DFT results

With HSE, we obtain for a Sn(Zn) center in ZnTe (charge state 0, optimized geometry with off-center Sn, similar to an interstitial-vacancy complex) an on-site spring constant k_min of tin in the most compliant direction of 3.2 eV/Å², an on-site force constant of Sn along the intermediate principal axis of 7.0 eV/Å² and an on-site spring constant k_max of tin in the direction of greatest stiffness of 7.0 eV/Å².